crystal, space group, system, method, remark, result, observed
Cu₂SnS₂Se, "Cmc2₁, no. 36", "(1 1 0) slab, 5.8-Å-thick slab", HSE06 hybrid DFT, doubtful: it includes the strain energy of another functional's geometry, E_surf 0.39 J/m², -
ordered FeGa₄Al₀.₅In₀.₅, "I4/m, no. 87", -, vdW-DF2, doubtful: the cell and its end members may not have kept one structure, mixing enthalpy with respect to I4/mcm FeGa₄Al and I4/mcm FeGa₄In 1.484 meV per atom, -
CaGa2Sn, Pnma, "Bi substituting for Sn, 1 in 8", r2SCAN meta-GGA, -, unit-cell edge length a 7.231 angstrom; length of lattice vector b 4.662 angstrom; lattice parameter c 11.33 angstrom; mean dopant-site bond length (CN = 5) 2.924 angstrom; ΔV_atom/V_atom 0.985 %, -
sodium mercury tin selenide (Na₂HgSnSe₄), "I4̄, no. 82", -, r2SCAN meta-GGA, -, harmonic mean of the directional hole effective masses 0.554 m_e, -
Pb4SnTe5, Immm, -, WC, -, computed widest band gap in the vicinity of the Fermi level 0.555 eV; computed E_LUMO − E_HOMO 0.555 eV, "Pb0.8Sn0.2Te (alloy, Fm-3m): band gap 0.21 eV (300 K, p-type, near-surface region, from extrapolation of capacitance curve, electrolyte capacitance-voltage)"
calcium copper aluminum germanide (Ca₂Cu₃AlGe₄), "P4̄m2, no. 115", -, MACE-MPA-0 (machine-learned potential), -, ΔEf -0.40 eV/atom, -
Nb-Pt compound Nb₇Pt, "R3̄m, no. 166", "Au_{Pt}, 1 out of 4", r2SCAN-L, doubtful: it includes the strain energy of another functional's geometry, ΔE_sub 1.33 eV, -
RuIr5, P4/mmm, "(110) surface, 3.8 Å film", PET-OMat-S (machine-learned potential), -, E_surf 2.86 J/m², -
ruthenium zinc antimonide (Ru₉Zn₇Sb₈), "Fm3̄m, no. 225", "As_{Sb} (4-fold site), 1 out of 8", r2SCAN meta-GGA, -, electronic DOS in a window of about ±0.4 eV centered on the Fermi energy 0.568 states/eV per atom, -
Sc-Sn-Bi compound Sc₅SnBi₄, "I4/m, no. 87", "(1 0 0) slab, 9.4-Å-thick slab", DFT-LDA, doubtful: it includes the strain energy of another functional's geometry, E_surf 0.97 J/m², -
BaPdZn2, Cmcm, "(001) surface, 11.3 Å film", DFT (PBEsol), -, WF 3.52 eV, -
TaMo11Ir4, P1, middle pair, HSE06 hybrid DFT, -, electronic DOS in a window of about ±0.4 eV centered on the Fermi energy 0.787 states/eV per atom, -